PBEsol predicts that K2SCl4I2 (I4/m, tetragonal) has an average high-frequency dielectric constant of 4.966 and a static refractive index n(0) averaged over directions of 2.228.

PBEsol gives ordered Nb2.5Ta0.5Sn (P-4m2, tetragonal) a density of states N(E) averaged over approximately EF ± 0.2 eV of 1.229 states/eV per atom.

v2-sregTM gives CrIr3 (Pm-3m, cubic) (+0.75% biaxial strain in the (110) plane) a theoretical band-gap energy of 0.00 eV.

PET-MAD-S 1.6+D3(BJ) (machine-learned potential) gives MgZn2Cl6 (C2/m, monoclinic) an average volume per atom of 21.4 Å³/atom.